Simulation summary

| formula | symmetry | system | theory | result |
|---|---|---|---|---|
| ordered Zr₀.₅Ti₀.₅V₂Mo₃ | C2/m | - | DFT (PBEsol) | average DOS within approximately ±0.4 eV of the Fermi level 1.052 states/eV per atom; isotropic shear modulus μ (Hill approximation) 45.82 GPa; VRH Young's modulus 128.2 GPa; ω_max(Γ) of the simulation cell 295.3 1/cm; alloy formation enthalpy from the Cmmm parent compounds TiV₂Mo₃ and ZrV₂Mo₃ 5.888 meV/atom; Poisson's ratio (Voigt–Reuss–Hill average) 0.399 |
| Ca3MgAg2 | P4/mmm | - | AM05 | average DOS within approximately ±0.4 eV of the Fermi level 0.733 states/eV per atom |
| In₂PdLa | Cmcm | - | SCAN | average DOS within approximately ±0.4 eV of the Fermi level 0.536 states/eV per atom |
| Ga₂In₂N₃As | Pm | - | DFT-LDA | average DOS within approximately ±0.4 eV of the Fermi level 0.123 states/eV per atom |
| Sr5CaMg2Ag4 | I4/mmm | on the lattice of BaSr5Mg2Ag4 | PBEsol+SOC | average DOS within approximately ±0.4 eV of the Fermi level 0.777 states/eV per atom |
| ZrTa₂ | C2/m | - | DFT (PBEsol) | average DOS within approximately ±0.4 eV of the Fermi level 1.328 states/eV per atom; ω_max(Γ) of the simulation cell 171.9 1/cm |
| Mo2Ge | P-31m | - | r2SCAN meta-GGA | average DOS within approximately ±0.4 eV of the Fermi level 0.513 states/eV per atom |
| Hf5ZrO6 | P-6 | +4.5% shear strain between [1-100] and [0001] | DFT-LDA | average DOS within approximately ±0.4 eV of the Fermi level 0.078 states/eV per atom |
| La₆As₂SbBi₃ | C2/m | at 1.5 GPa | DFT-LDA | average DOS within approximately ±0.4 eV of the Fermi level 0.233 states/eV per atom |
| SnY₃As₄ | Pm-3m | - | DFT-LDA | average DOS within approximately ±0.4 eV of the Fermi level 0.268 states/eV per atom; isotropic shear modulus μ (Hill approximation) 44.47 GPa; VRH Young's modulus 113.3 GPa; ω_max(Γ) of the simulation cell 207.1 1/cm; alloy formation enthalpy from the Fm-3m parent compounds SnAs and YAs 86.66 meV/atom; Poisson's ratio (Voigt–Reuss–Hill average) 0.274 |
| AuCu₂Y₂Ca | I4mm | lattice fixed to that of CaY₂Pt₂Au | optB86b-vdW | average DOS within approximately ±0.4 eV of the Fermi level 0.659 states/eV per atom |
| ordered CaZnSi₀.₂₅Ge₀.₇₅ | Imm2 | - | HSEsol | average DOS within approximately ±0.4 eV of the Fermi level 0.174 states/eV per atom; alloy formation enthalpy from the P63/mmc parent compounds CaZnSi and CaZnGe 0.266 meV/atom |
| Y₂SbTe | C2/m | - | AM05 | average DOS within approximately ±0.4 eV of the Fermi level 0.414 states/eV per atom |
| Ba3CaRu2O9 | P-3m1 | - | PBEsol+SOC | average DOS within approximately ±0.4 eV of the Fermi level 0.607 states/eV per atom |
| NbS₂ | P6₃/mmc | lattice fixed to that of NbSe₂ | r2SCAN+D3(BJ) | average DOS within approximately ±0.4 eV of the Fermi level 0.644 states/eV per atom |
| Al₈La₃Ca | P3m1 | - | DFT-LDA | average DOS within approximately ±0.4 eV of the Fermi level 0.614 states/eV per atom |